DD-r2SCAN gives Br_O in alpha-alumina [R-3c] (net magnetization 2 μB (q = +3), 1 μB (q = +2)) (remark: one charge is never the lowest (negative U); the spin is unsure; from an extrapolated curve; such barriers missed their lab check, and real ones can be far lower) a classical thermal barrier for hole capture from the 1D configuration-coordinate model, starting charge state +2 of 0.01 eV.